Calculated properties

r²SCAN-L gives Al6Fe (#63) an average DOS within approximately ±0.4 eV of the Fermi level of 0.330 states/eV per atom.

r²SCAN gives W8PbTa7 (#12) (closely spaced impurity pair) an average DOS within approximately ±0.4 eV of the Fermi level of 0.589 states/eV per atom and a pair association energy (negative favors association) of -0.215 eV.

GGA-PBEsol predicts that the point defect Pt_Cu[0] (next to 8 Cu, 1 Ni and 3 Pt) in Cu6NiPt (#12) (32-atom host supercell) has an average DOS within approximately ±0.4 eV of the Fermi level of 0.574 states/eV per atom.

r²SCAN predicts that the point defect Pt_Ni (site 3 of 3) in Ni4CoO8 (#12) (site fraction 1/8) (remark: doubtful: two programs disagree under PBEsol) has an average DOS within approximately ±0.4 eV of the Fermi level of 0.319 states/eV per atom, a spin polarization ratio near the Fermi energy of 54.36 %, a total spin magnetic moment of the cell of 6.001 μ_B and a highest spin magnetic moment among all atomic sites of 1.491 μ_B.

r²SCAN+D3(BJ) gives Po substituting for Te in VTeSe4 (C2/m) (1 in 6) an average DOS within approximately ±0.4 eV of the Fermi level of 0.320 states/eV per atom, a spin polarization ratio near the Fermi energy of 53.25 %, a total spin magnetic moment of the cell of 6.658 μ_B and a highest spin magnetic moment among all atomic sites of 1.595 μ_B.

HSE12s gives the point defect Pt_Ag in AgCoMo6 (#200) (site fraction 1/4) an average DOS within approximately ±0.4 eV of the Fermi level of 0.557 states/eV per atom, a spin polarization ratio near the Fermi energy of 2.46 % and a highest spin magnetic moment among all atomic sites of 2.619 μ_B.

r²SCAN+SOC gives Ni2PtMo (#62) an average DOS within approximately ±0.4 eV of the Fermi level of 0.750 states/eV per atom.

GGA-PBEsol predicts that Sn5Cu10Te13I2 (#1) (far configuration) (remark: doubtful: the average over energy may be far from the value at the Fermi level itself, and can even change the other way) has an average DOS within approximately ±0.4 eV of the Fermi level of 0.346 states/eV per atom.